DFT results

- monoclinic HfO2, complex formed by a substitutional Al impurity at the Hf site and an O vacancy, ground-state configuration in each charge state: r²SCAN (remark: not checked against measurements) lowest principal value of the elastic dipole tensor for q = -1, E_F = E_VBM (positive = expansive) -14.8 eV, middle eigenvalue of the elastic dipole tensor, charge state -1, E_F at the valence band maximum (positive for lattice expansion) -4.6 eV, elastic dipole tensor, max. principal value (q = -1, E_F at VBM, > 0 for expansion) -2.3 eV